At the r2SCAN level, Ni4Cu3Si in I4/mmm, no. 139 shows a density of 8.72 g/cm³, an energy above competing phases of 53 meV/atom, a cohesive energy of 4.54 eV/atom and a states at Fermi level of 0.39 per eV per atom. At the r2SCAN level, Au2Cd3 in R-3m, no. 166 shows an energy of formation of -0.2 eV/atom. At the r2SCAN level, CaHf(PO4)2 in C2/m, no. 12 shows a density of 4.33 g/cm³, an energy above competing phases of 35 meV/atom and a cohesive energy of 6.21 eV/atom. At the r2SCAN level, Ni6SiS2 in I4mm, no. 107 shows a net moment of 0.0 μB/atom. At the r2SCAN+U level, Co10Ge3O16 in R-3m, no. 166 shows an energy of formation of -1.5 eV/atom. At the r2SCAN level, WIr2 in Immm, no. 71 shows a net moment of 0.0 μB/atom. According to r2SCAN, zeta-Ti4N3 (remark: the magnetic order is undecided) has a largest atomic moment of 0.23 μB, a magnetisation of 0.12 T, a size of the spin polarisation at Fermi level of 29 % and a lead of parallel spins over the best other order of -1 meV per magnetic atom. At the vdW-DF3-opt2 level, Nb2PdTe6 in C2/m, no. 12 shows an energy of formation of -0.4 eV/atom. At the r2SCAN level, V3TcB4 in Pmm2 shows a bulk modulus of 302 GPa. At the r2SCAN+rVV10 level, the (121) surface of BaHgSe2 in Pmc2_1, no. 26 shows a surface energy of 0.5 J/m2. At the r2SCAN level, K2ZnGeTe4 in I-42m, no. 121 shows a net moment of 0.0 μB/atom. According to the study of a defect (r2SCAN+rVV10, against HSE06's band edges), interstitial H in MgHg2Cd2Se5 in I-4m2 has a defect's formation energy in mid-gap, under the growth that favours it of 0.96 eV. At the the study of a defect in HSE06 (with r2SCAN's lattice and size correction) level, a Mo dopant on an In site (Mo_{In}) in ZnInAlO4 in Cmcm, no. 63 shows a defect's donor level by HSE06, below the conduction-band bottom of 0.73 eV and a defect's deepest level by HSE06, from the nearer band edge of 1.37 eV. According to r2SCAN, the (112) surface of YMn2GeC in Cmcm (remark: on (112), next to Mn, at a higher saddle than the lowest, with the bond at 1.56 Å) has a transition-state energy for splitting CH4 in r2SCAN of 1.15 eV. At the r2SCAN level, Cs2BaNb2O7 in Fmm2, no. 42 shows a binding energy of a hydrogen-like donor of 104.6 meV, an orbital radius of a hydrogen-like donor of 3.7 Å and a static permittivity that screens a point charge of 19.9. According to r2SCAN+rVV10, Hf2MoO6 in P2_1/c, no. 14 has a density of 8.48 g/cm³, an energy above competing phases of 47 meV/atom, a cohesive energy of 7.30 eV/atom and a states at Fermi level of 0.07 per eV per atom.